Simulation summary

- hydrogen-terminated silicon (111) surface (one H per topmost atom) after replacing 7.8 hydrogen atoms per square nanometer with chlorine, recoil ejection of SiCl from the surface, SiCl with 3 Si-Si bonds to the surface given a translational kick straight out along the normal, its Si starting 2.06 Å under the highest atom, in a 1.15 nm² cell at 0 K: RPBE on r²SCAN geometries (remark: the same calculation in r2SCAN missed its lab check on differences between elements' cohesive energies) energy required to fully detach neutral SiCl without re-optimisation of either fragment 5.08 eV